When Th3P4-type Th3Sb4 is calculated with r2SCAN+rVV10, the density is 9.39 g/cm³, the energy above competing phases is -95 meV/atom and the cohesive energy is 5.44 eV/atom.
We ran r²SCAN on YCuTe2 (space group No. 156) and found that its magnetic moment is 0.00 μB/atom.